| Compound | Symmetry | System | Functional | Average lattice thermal conductivity at 150 K from the Boltzmann transport equation with r2SCAN [W/mK] | Worst-direction phonon thermal conductivity kph at 150 K (Boltzmann transport, r2SCAN) [W/mK] | r2SCAN Boltzmann-transport lattice thermal conductivity anisotropy (highest/lowest direction) at 150 K | Average frequency-normalised phonon linewidth at 150 K (Boltzmann transport, r2SCAN) [%] | Fractional contribution of intermode tunnelling to κph at T = 150 K from the phonon Boltzmann equation in r2SCAN [%] |
|---|---|---|---|---|---|---|---|---|
| trigonal InI3 | P-3, no. 147 | temperature: 150 | Boltzmann equation in r2SCAN | 0.69 | 0.68 | 1.05 | 2.55 | 25.74 |